DFT results

Crystal	Space group	experiment	Theory	Result
Ga(OH)2F	P-1	-	r²SCAN	energy of the next band above the CBM at the same k-point, relative to the CBM 4.45 eV; minimum splitting between the top two valence bands near the VBM 0.00 eV; hole effective mass in the lightest direction 3.08 m₀; hole effective mass in the heaviest direction 23.91 m₀; absolute VBM offset between spin channels 0.00 eV; VB1–VB2 splitting at the VBM 0.09 eV
η-Sn4Au	Ccce	Sn4Au (η, PtSn4 type, Aea2): density = 9.2 g/cm³	r²SCAN	ρ_calc 8.76 g/cm3; decomposition energy (negative if stable) 85 meV/atom; cohesive energy per atom 3.27 eV/atom; electronic DOS g(E_F) 0.43 per eV per atom